First-principles data

copper in #225, Al_Cu-N_i pair, 108-site supercell, 1.85 Å apart, sharing 4 host neighbours, N beside 5 Cu by r2SCAN => closest N-Cu contact 1.94 Å